vdW-DF-cx gives a neutral Mo vacancy (V_Mo) (next to 4 S and 2 Se) in WMo3S3Se5 [Cm, monoclinic] (24-atom cell, from the pure elements) (remark: doubtful: it includes the strain energy of another functional's geometry) an E_f of 5.68 eV.

DFT (PBEsol) predicts that a neutral Cu-on-La antisite in BaLa4FeCu4O13 [P4/m] (46-atom cell, from the pure elements) has an E_f of 8.61 eV.

HSE06 hybrid DFT predicts that neutral Ga on the Pt site (Ga_Pt) in Ba2Pt6GaGe (barium platinum gallium germanide) [R-3m, rhombohedral] (30-atom cell, from the pure elements) (remark: doubtful: it includes the strain energy of another functional's geometry) has an E_f of 0.48 eV.

DFT (PBEsol) predicts that neutral H at an interstitial site (H_i) in Sr2FePbO6 (strontium iron lead oxide) [P21/c, monoclinic] (40-atom cell, from the pure elements) (remark: not the ground state; doubtful) has an E_f of -0.64 eV.

optB88-vdW predicts that a neutral Te-on-Ir antisite in La4IrPdTe2 [P2/m] (32-atom cell, from the pure elements) (remark: doubtful: it includes the strain energy of another functional's geometry) has an E_f of -1.59 eV.

PET-OMat-S (machine-learned potential) gives a neutral Ti vacancy (site 2 of 2) in Ti3ZnO [Cmcm] (30-atom cell, from the pure elements) an E_f of 2.00 eV.

PET-OMat-S (machine-learned potential) gives a neutral Ga vacancy (V_Ga) (site 1 of 7) in Ga7AlN5P3 [Pm, monoclinic] (32-atom cell, from the pure elements) an E_f of 3.63 eV.

DFT-LDA predicts that a neutral Zr vacancy (V_Zr) (next to 3 C and 3 N) in Zr8C3N4 [C2/m, monoclinic] (30-atom cell, from the pure elements) (remark: doubtful: it includes the strain energy of another functional's geometry) has an E_f of 7.34 eV.